Calculated properties

1. amorphous-phase In2O3, O atom (bonded to 4 In; 3.05 Å from the defect) at an O vacancy (charge +2; the missing O was bonded to 3 In; nearest metals In at 2.5 Å, In at 2.7 Å, In at 2.8 Å, In at 2.9 Å and In at 3.6 Å): r2SCAN (remark: not checked against measurements; a learned potential made the glass; without the cell's charged background, about 0.2 eV higher per unit of positive charge; with the core hole its sign may differ) initial-state O 1s core-level shift (CLS) from the mean O binding energy in the defect-free film 0.47 eV, initial-state oxygen 1s core-electron binding energy minus that of the same atom without the defect -0.01 eV
2. tantalum impurity at the (11-22)[1-100] symmetric tilt boundary in hexagonal close-packed ruthenium, replacing Ru at the most open boundary site, coverage of one solute atom per 0.95 nm²: r2SCAN (remark: this method missed its lab check) segregation energy ΔE_seg from a bulk Ru substitutional site (negative if bound) -0.34 eV
3. hexagonal SiC (space group No. 186), SSSF (4,2) on (0001), 6H stacking, Zhdanov sequence taken in the direction of the Si face, stretched by 3% along the plane normal, with the work term for that stress held constant: HSE06 on r2SCAN geometries change in electron potential energy across the fault in the direction of the cation face 0.000 eV
4. reaction of [Mn(H2O)6]²⁺ with NH2OH in water to give [Mn(NH2OH)(H2O)5]²⁺ and H2O, ligand, in any protonation state: hydroxylamine: r2SCAN-D4/SMD//B3LYP-D4 with 12 explicit outer waters (remark: the same calculation in ωB97M-V/SMD missed its lab check; the method's mean absolute error on like measurements is 1.9 log units) common logarithm of the equilibrium binding constant at 25 °C 2.9
5. Si replacing Co at the coincidence heterointerface of CoSi(001) in the B20 structure and the N-terminated (111) face of TiN, Γ = 1/1.15 nm⁻² (antisite atoms), 6:15 surface-cell registry, azimuthal rotation 0°, TiN strained 1.5% and -2.4%: PBEsol (remark: the same calculation in r2SCAN missed its lab check; an idealized interface, with no sites tried inside the TiN; the interface was relaxed in a higher electronic state) Rice–Wang ΔW_sep per antisite atom (CoSi fracture surface, < 0 embrittling) 0.27 eV
6. hexagonal SnAl5Ba5 (space group No. 187), structure optimized with r2SCAN: r2SCAN Fermi velocity averaged over the Fermi surface 5.13 ×10⁵ m/s
7. amorphous Al2O3 with 7.2 OH per nm², MoCl5 adsorbed on a full inhibitor layer of 1-octanethiol (bound by OctSH + OH* → C8H17S* + H2O; 4.5 per nm²), less one molecule per cell,, 1.11 nm² cell: transition-state theory on HSE06-D3(BJ)//r2SCAN+rVV10 (remark: not checked against measurements; one patch of a glass that a learned potential made; the slab has a lower form; with estimated vibrations) Arrhenius parameter Ea of molecular desorption at 400 °C 1.53 eV, log10 k_des (k_des in s⁻¹) for desorption of the intact molecule at 250 °C 4.7, log10 k_des (k_des in s⁻¹) for desorption of the intact molecule at 400 °C 8.0, log10 k_des (k_des in s⁻¹) for desorption of the intact molecule at 550 °C 10.1
8. gas-phase dissociative ionization e⁻ + Ta(NtBu)Br3 → TaBr3 + NtBu⁺ (rearranged) + 2 e⁻: ωB97M-V//ωB97X-D3(BJ) (remark: not checked against measurements; a ground state's spin is unsure) thermochemical threshold at 0 K 12.26 eV
9. reaction Ni(CH3N(CH3)CHCH(CH3)O)(dmap)* → Ni(dmap)* + CH3N(CH3)CHCH(CH3)O* on Ni/Si-terminated NiSi(111), dmap: 1-dimethylamino-2-propoxide: r2SCAN+rVV10//rev-vdW-DF2 (remark: the same calculation in rev-vdW-DF2 missed its lab check; the saddle has no imaginary mode on a rigid slab; the barrier may be too low, as DFT didn't follow the whole path) activation barrier relative to the adsorbed reactant 0.32 eV
10. orthorhombic Si2ON2 (space group No. 36), manganese interstitial defect: r2SCAN (remark: a lower state may be missing) local magnetic moment on the Mn atom in charge state -1, within its PAW sphere 3.66 μB, local magnetic moment on the Mn atom in charge state -2, within its PAW sphere 1.58 μB
11. the reaction SiHF3* → SiF3* + H* on Si-terminated CoSi2(111): harmonic transition-state theory on optB88-vdW//rev-vdW-DF2 (remark: the same calculation in rev-vdW-DF2 missed its lab check on barriers; DFT didn't follow the whole path) log10 of the forward rate coefficient in s⁻¹ at 200 °C 5.8, log10 of the forward rate coefficient in s⁻¹ at 300 °C 6.9, log10 of the forward rate coefficient in s⁻¹ at 400 °C 7.6, common logarithm of the rate constant of the back reaction in s⁻¹ per site, at 300 °C and unit coverages 0.4, common logarithm of the reaction probability per molecule striking the surface from the gas at 300 °C -6.2
12. non-crystalline HfO2 with 6.7 surface OH groups per square nanometer, reaction C5H13O2Si* + H2O → C5H14O3Si + H* at a full inhibitor layer of trimethoxy(propyl)silane (bound by Si(nPr)(OMe)3 + H* → SiC5H13O2* + CH4O; 2.5 per nm²), 1.19 nm² supercell: ωB97M-V//r2SCAN+rVV10 (remark: r2SCAN+rVV10 missed its lab check on layers' densities and losses; a higher saddle may lie on the way; one patch of a glass that a learned potential made) surface reaction barrier starting from the adsorbed state 1.63 eV, ETS − E(separated reactants) 0.91 eV
13. gaseous SbMe2(tBu): PBE0-D3(BJ) molecular dipole moment 0.76 D, E_HOMO -6.21 eV, calculated E_LUMO − E_HOMO 5.96 eV, zero-point energy (ZPE) 507.7 kJ/mol, standard molar entropy at 298 K 439 J/(mol K), harmonic vibrational frequency of the most intense IR band 3014 cm-1
14. amorphous InGaZnO4, O atom (bonded to 1 Ga and 2 Zn; to 1 In, 1 Ga and 1 Zn without the defect; 1.90 Å from the defect) at interstitial H (charge -1; as a hydroxyl; nearest metals Ga at 2.4 Å, Zn at 2.6 Å, In at 2.8 Å, Ga at 3.1 Å and Zn at 3.3 Å): r2SCAN (remark: such values missed their lab check; a learned potential made the glass; metals trap two of the electrons, and in HSE06 such forms are almost never as stable as charge +1; includes a lasting rearrangement of the glass) C_Q(¹⁷O) 3.90 MHz, quadrupole asymmetry parameter η 0.19
15. *NH3 → *NH2 + *H on the Al/Ir-terminated IrAl(110) facet: rev-vdW-DF2 breaking N-H bond distance at the TS 1.57 Å, rigid-slab imaginary frequency at the first-order saddle point, given as a positive number 800 cm-1, total net Bader charge of the adsorbed species in the TS geometry -0.48 e, ZPE(TS) − ZPE(reactant state) -0.24 eV
16. breakdown of Al(CH3)F2 already adsorbed on rhodium (211) into AlF2* and CH3*: optB88-vdW//rev-vdW-DF2 (remark: the same calculation in rev-vdW-DF2 missed its lab check) activation barrier relative to the adsorbed reactant 0.01 eV, Ea,app (from the gas-phase reactant) -1.85 eV
17. gaseous GeMe2Cl2, name: dichlorodimethylgermane: ωB97X-D3(BJ) Ge–C distance (center to ligand) 1.930 Å, Ge–Cl distance (center to ligand) 2.151 Å, C–Ge–C angle 118 °, C–Ge–Cl angle 108 °, Cl–Ge–Cl angle 106 °
18. layered hexagonal (held flat) AlN with Mg on 4.17% of the cation sites and Sn on 4.17% of the cation sites, stress-free, one quasi-random Al44Mg2Sn2N48 cell: r2SCAN+rVV10 (remark: not checked against measurements) energy referenced to the wurtzite polymorph 223.0 meV per formula unit
19. non-crystalline SiO2 with 4.1 surface OH groups per square nanometer, reaction C6H4N3* + H2O → benzotriazole + OH* at a full inhibitor layer of benzotriazole (bound by benzotriazole + OH* → C6H4N3* + H2O; 2.1 per nm²), 1.45 nm² supercell: ωB97M-V//r2SCAN+rVV10 (remark: r2SCAN+rVV10 missed its lab check on layers' densities and losses; a higher saddle may lie on the way; one patch of a glass that a learned potential made; the slab has a lower form) surface reaction barrier starting from the adsorbed state 0.77 eV, ETS − E(separated reactants) 0.09 eV
20. neutral Ar atom interacting with a neutral Ga atom in vacuum, ΔE = E_pair − ΣE_atom, lowest electronic state identified: scalar-relativistic r2SCAN (remark: not checked against measurements) two-body interaction energy at 3 Å separation 0.035 eV, two-body interaction energy at 3.25 Å separation -0.002 eV
21. In substituting for one Si atom at a depth of 4.4 Å in Si-terminated tetragonal WSi2(112): BEEF-vdW on rescaled rev-vdW-DF2 geometries (remark: the same calculation in rev-vdW-DF2 missed its lab check on pure metals) reaction energy of In-for-Si substitution by InH3 gas, with 3/2 H2(g) and solid Si as by-products 0.58 eV
22. Si dangling bond (backed by two N and one O) with P in place of the Si near the interface of Si4O5N2 on Si(001), depth in a-Si4O5N2 = 4.1 Å, relative to interface 1: HSE06 (remark: one site in one model) integrated spin density in charge state -1 1 μB, nearest-neighbour distance of the P atom (P–O), q = -1 1.63 Å, net atomic charge on the P atom from IAO population analysis, charge state -1 0.73 e, Hirshfeld spin moment of the P atom carrying the most spin, charge state -1 0.70 μB
23. bare Ru(0001) vs. a-TiO2 (4.1 OH/nm²), initial uptake of tricarbonyl(trimethylenemethane)ruthenium with no inhibitor, gas-phase precursor at a pressure of 10 Pa: transition-state theory on rev-vdW-DF2//r2SCAN+rVV10 (no better than guessing on published processes) (remark: this method missed its lab check on sticking probabilities; first steps on ideal surfaces, not a film's selectivity; one patch of a glass that a learned potential made; this approach missed its lab check on selectivity; uptake on Ru(0001) may be too high) log10 of the ratio of the uptake rate on Ru(0001) to that on TiO2 at 150 °C 9.9, log10 of the ratio of the uptake rate on Ru(0001) to that on TiO2 at 250 °C 9.5
24. wurtzite AlN (space group P63mc), vacancy of Al next to a vacancy of N, charge +3, spin 3/2, about Cs symmetry, nucleus: Al with 4 N at 1.89 to 1.90 Å, 2.84 Å from the atom with the most spin: DD-PBE0 on HSE06 geometries (remark: a state with opposed spins is lower; the ground state is unsure) ²⁷Al nuclear quadrupole coupling constant (NQCC) 1.00 MHz, net spin within the atom's Voronoi cell -0.003 electrons